Calculated properties

At the DFT-r2SCAN level, W_Si at the 60° perfect dislocation in Si (space group No. 227) (Burgers vector 1/2⟨110⟩, line along ⟨110⟩, glide plane (111), core structure: glide set, with a 5/7 ring and its core atoms paired along the line, one defect per 15.4 Å of line) (remark: this method missed its lab check) shows a binding energy to the dislocation (positive = attractive) at a Fermi level 0.21 eV above the VBM of 1.17 eV and a binding energy to the dislocation (positive = attractive) at a Fermi level 0.34 eV above the VBM of 1.06 eV.
According to HSE06 on r²SCAN geometries, V_As at the As core of the vacancy-type Frank partial in GaAs (space group No. 216) (b = 1/3⟨111⟩, ξ = ⟨110⟩, SF plane (111), best core geometry from the search, supercell length 16.0 Å per defect along the line) (remark: the same calculation in r2SCAN missed its lab check in Si; includes the potential of a charged line, which depends on the cell; may include the metastable core's own relaxation) has a binding energy to the dislocation (positive = attractive) at a Fermi level 0.26 eV above the VBM of 2.92 eV and a binding energy to the dislocation (positive = attractive) at a Fermi level 1.22 eV above the VBM of 2.65 eV.